Task: estimate the PBEsol on HSE06 geometries result for an O vacancy (charge 0; 0.6 Å into the amorphous SiO2 from the interface; nearest its centre are Si at 1.3 Å, Si at 1.5 Å and O at 2.3 Å) in a stack of SiO2 on a 4H-SiC(11-20) substrate (remark: atoms' shifts narrowly missed their lab check; one small model of the interface).
Answer: initial-state Si 2p binding-energy shift caused by the defect (one atom 1.3 Å from the defect's centre) -0.10 eV, initial-state Si 2p binding-energy shift caused by the defect (one atom 1.5 Å from the defect's centre) -0.19 eV, initial-state O 1s binding-energy shift caused by the defect (mean over 2 atoms 2.3 Å from the defect's centre) 0.03 eV, initial-state C 1s binding-energy shift caused by the defect (one atom 2.6 Å from the defect's centre) 0.20 eV, initial-state O 1s binding-energy shift caused by the defect (one atom 2.8 Å from the defect's centre) 0.16 eV and initial-state Si 2p binding-energy shift caused by the defect (one atom 2.8 Å from the defect's centre) 0.02 eV

Q: What does PBEsol on HSE06 geometries give for interstitial H (charge +1; 1.4 Å into the amorphous SiO2 from the Si0.75Ge0.25/SiO2 interface at the channel's lower face; nearest its centre are H at 0.0 Å, Si at 1.5 Å and H at 2.4 Å) in a stack of HfO2/SiO2 on Si0.75Ge0.25(001) strained to Si (remark: atoms' shifts narrowly missed their lab check; one small model of the interface; the alloy is an ordered stand-in; not converged with the cell's size)?
A: The initial-state Si 2p binding-energy shift caused by the defect (one atom 3.4 Å from the defect's centre, the lower in value of 2 sorts there) is 0.04 eV, the initial-state Si 2p binding-energy shift caused by the defect (one atom 3.4 Å from the defect's centre, the higher in value of 2 sorts there) is 0.14 eV, the initial-state O 1s binding-energy shift caused by the defect (one atom 3.6 Å from the defect's centre, the lower in value of 2 sorts there) is 0.03 eV, the initial-state O 1s binding-energy shift caused by the defect (one atom 3.6 Å from the defect's centre, the higher in value of 2 sorts there) is 0.09 eV, the initial-state Si 2p binding-energy shift caused by the defect (one atom 3.6 Å from the defect's centre) is 0.15 eV and the initial-state O 1s binding-energy shift caused by the defect (one atom 3.8 Å from the defect's centre, the lower in value of 2 sorts there) is 0.05 eV.